First-principles data

A F interstitial defect in orthorhombic strontium magnesium germanide SrMg₅Ge₂ [Immm, orthorhombic] was studied in r2SCAN meta-GGA, where its binding energy of one added F atom equals 5.08 eV, its volume that one added F atom takes up equals 5.0 Å³ and its change of the cell's net moment with one F atom added equals 0.00 μB. A F interstitial defect in rhombohedral nickel silicide Ni₃Si₄ [R3̄m, rhombohedral] was studied in r2SCAN meta-GGA (remark: with the framework broken), where its binding energy of one added F atom equals 1.86 eV. A F interstitial defect in rhombohedral platinum germanide Pt₃Ge₄ [R3̄m, rhombohedral] was studied in r2SCAN meta-GGA, where its binding energy of one added F atom equals 1.53 eV, its volume that one added F atom takes up equals 11.9 Å³ and its change of the cell's net moment with one F atom added equals 0.00 μB. Within DFT (PBEsol), a F interstitial defect in orthorhombic titanium niobium boride Ti₃Nb₂B₆ [Cmmm, orthorhombic] is found to have a binding energy of one added F atom of 0.18 eV, a volume that one added F atom takes up of 9.3 Å³ and a change of the cell's net moment with one F atom added of 0.00 μB. A F interstitial defect in tetragonal AgCu₂SbTe₄ [I4̄2m, tetragonal] was studied in r2SCAN meta-GGA, where its binding energy of one added F atom equals 2.43 eV, its volume that one added F atom takes up equals 3.4 Å³ and its change of the cell's net moment with one F atom added equals 0.00 μB. A F interstitial defect in monoclinic Sc₄CN [P2/m, monoclinic] was studied in r2SCAN meta-GGA, where its binding energy of one added F atom equals 5.39 eV, its volume that one added F atom takes up equals 6.6 Å³ and its change of the cell's net moment with one F atom added equals 1.07 μB. Within r2SCAN meta-GGA, a F interstitial defect in monoclinic hafnium carbide Hf₆C₅ [C2/m, monoclinic] is found to have a binding energy of one added F atom of 4.48 eV, a volume that one added F atom takes up of 2.3 Å³ and a change of the cell's net moment with one F atom added of 0.00 μB. Within r2SCAN meta-GGA, a F interstitial defect in orthorhombic dicobalt silicide (Co₂Si) [Pnma, orthorhombic] is found to have a binding energy of one added F atom of -1.10 eV, a volume that one added F atom takes up of 16.1 Å³ and a change of the cell's net moment with one F atom added of 1.83 μB. Within r2SCAN meta-GGA, interstitial F in Ru2Ge3 [P-4c2] is found to have a binding energy of one added F atom of 0.29 eV, a volume that one added F atom takes up of 10.2 Å³ and a change of the cell's net moment with one F atom added of 1 μB. Within r2SCAN meta-GGA, a F interstitial defect in monoclinic HfSi₂O₆ [C2/c, monoclinic] is found to have a binding energy of one added F atom of 0.06 eV, a volume that one added F atom takes up of 5.7 Å³ and a change of the cell's net moment with one F atom added of 1 μB. Within r2SCAN meta-GGA, a F interstitial defect in monoclinic Zn₂Sn₂As₃N [C2, monoclinic] is found to have a binding energy of one added F atom of 2.27 eV, a volume that one added F atom takes up of 5.5 Å³ and a change of the cell's net moment with one F atom added of 0.00 μB. A F interstitial defect in rhombohedral Hf₈C₄N [R3̄m, rhombohedral] was studied in r2SCAN meta-GGA, where its binding energy of one added F atom equals 4.15 eV, its volume that one added F atom takes up equals 2.5 Å³ and its change of the cell's net moment with one F atom added equals 0.00 μB. Within r2SCAN meta-GGA, interstitial F in Zr4N5 [C2/m] is found to have a binding energy of one added F atom of 3.62 eV, a volume that one added F atom takes up of 3.9 Å³ and a change of the cell's net moment with one F atom added of 0.00 μB. Interstitial F in In3Te2 [R-3m] was studied in r²SCAN+rVV10, where its binding energy of one added F atom equals 3.02 eV, its volume that one added F atom takes up equals 19.6 Å³ and its change of the cell's net moment with one F atom added equals 0.00 μB. Within r2SCAN meta-GGA, a F interstitial defect in orthorhombic magnesium tin nitride (MgSnN₂) [Pna2₁, orthorhombic] is found to have a binding energy of one added F atom of 0.98 eV, a volume that one added F atom takes up of 10.9 Å³ and a change of the cell's net moment with one F atom added of 1 μB. Interstitial F in Cd4TeSe3 [P-43m] was studied in r²SCAN+rVV10 (remark: may include the filling of a band), where its binding energy of one added F atom equals 2.41 eV.